Simulation summary

When the reaction HfCl4 → HfCl3* + Cl* at a full inhibitor layer of FC6H4NH2 (bound by FC6H4NH2 + OH* → C6H5NF* + H2O; 3.3 per nm²) on amorphous HfO2 surface with an OH density of 6.7 nm⁻² (1.19 nm² cell) is calculated with rev-vdW-DF2//r2SCAN+rVV10 (remark: not checked against measurements; one patch of a glass that a learned potential made), the reaction energy before product desorption, relative to the separated reactants is -1.27 eV. We ran optB88-vdW//r2SCAN+rVV10 on the reaction O-[C3H9Si]* + Si(NCO)4 → O-Si(NCO)3* + [C3H9Si]NCO at a full inhibitor layer of (dimethylamino)trimethylsilane (bound by SiMe3(NMe2) + H* → SiC3H9* + C2H7N; 0.7 per nm²) on methylated amorphous SiO2 (a model of SiOCH), with 2.8 Si-CH3 and 1.4 OH per nm² (1.45 nm² cell) (remark: not checked against measurements; one patch of a glass that a learned potential made; the slab may have a lower form) and found that its apparent barrier (transition state vs. separated reactants) is 1.52 eV, its activation barrier relative to the adsorbed state is 2.49 eV, its reaction energy before product desorption, relative to the separated reactants is -0.95 eV and its reaction energy from the separated reactants to the separated products is -0.42 eV. We ran r2SCAN+rVV10 on the reaction MoOCl4 → MoOCl3* + Cl* at a full inhibitor layer of aniline (bound by aniline → C6H6N* + ½ H2; 2.7 per nm²) on W (110), bare (1.48 nm² cell) and found that its reacting Mo–Cl bond distance at the saddle point is 3.31 angstrom, its reacting Mo–W bond distance at the saddle point is 3.94 angstrom and its reacting Cl–W bond distance at the saddle point is 2.39 angstrom. We ran r2SCAN+rVV10 on the reaction HfCl4 → HfCl3* + Cl* at a full inhibitor layer of butanethiol (bound by BuSH → C4H9S* + ½ H2; 5.7 per nm²), less one molecule per cell, on Ru(0001)-(2×2)-O (0.25 ML, hcp sites) (1.76 nm² cell) (remark: not checked against measurements; the inhibitors move aside, over an unknown barrier; the reference layer relaxed to a lower form) and found that its reaction energy before product desorption, relative to the separated reactants is -0.87 eV.